Calculated properties

InGaPAs (P3m1), biaxially strained by -0.8% in the (0001) plane by r²SCAN → volume per atom 23.9 Å³/atom
Ge3Si3N8 (C2), biaxially strained by +4.5% in the (100) plane by GGA-PBEsol (remark: doubtful) → hole effective mass (harmonic mean over directions) 1.397 m_e
γ-GaSe, biaxially strained by +2% in the (0001) plane by PBE+D3 → strain energy 6.224 meV atom⁻¹, mean biaxial stress (tension positive) 1.960 GPa
InGaZnO4 (R3m), -2% biaxial strain in the (0001) plane by CHGNet 0.3.0 (machine-learned potential) → volume per atom 11.9 Å³/atom
HfZr3V2N6 (P-3m1) by GGA-PBE (remark: doubtful) → near-Fermi-level density of states (DOS, window half-width ≈ 0.4 eV) 0.650 states/eV per atom
WMo3N4 (P-3m1), -2.25% uniaxial strain along [0001] by r²SCAN → near-Fermi-level density of states (DOS, window half-width ≈ 0.2 eV) 0.350 states/eV per atom, uniaxial stress (tension positive) -15.69 GPa
Au4O3S3 (C2), biaxially strained by +1% in the (001) plane by LDA (remark: doubtful: the gap is so narrow that the bands may be inverted) → effective mass of electrons 0.51 m_e
HfZrTi2O8 (C222) by GGA-PBEsol (remark: doubtful) → hole effective mass (harmonic mean over directions) 2.600 m_e